First-principles data

Q: What does GGA-PBEsol give for Ga3AlSe6 [Cm] (remark: doubtful)?
A: The CBM effective mass is 0.20 m₀.

Q: What does optB88-vdW give for In2GaNaCl6 [R-3]?
A: The CBM effective mass is 0.84 m₀.

Q: What does GGA-PBEsol give for CuNa2CsO2 [I4/mmm]?
A: The CBM effective mass is 0.53 m₀.

Task: estimate the r²SCAN result for Ti2Sr2Ba2Te7Se [P1].
Answer: CBM effective mass 1.64 m₀

Task: estimate the LDA result for TlZnCsCl4 [I4mm].
Answer: CBM effective mass 0.67 m₀

Task: estimate the optB88-vdW result for RbCsMgCl4 [I4mm].
Answer: CBM effective mass 0.40 m₀

Task: estimate the GGA-PBEsol result for SnBa2S3 [C2/c].
Answer: CBM effective mass 0.62 m₀

Task: estimate the mTASK result for La2SSe2 [Immm].
Answer: CBM effective mass 0.89 m₀

Task: estimate the rVV10 result for Pt2Se2ClF3 [P1] (remark: doubtful).
Answer: CBM effective mass 1.03 m₀

Q: What does LDA give for Al2GaIn3P2As4 [P1]?
A: The CBM effective mass is 0.06 m₀.

Q: What does TASK give for Zn5Se2S2Te [Imm2]?
A: The CBM effective mass is 0.20 m₀.

Q: What does r²SCAN give for NaBSiS4 [I-4] (remark: doubtful)?
A: The CBM effective mass is 0.70 m₀.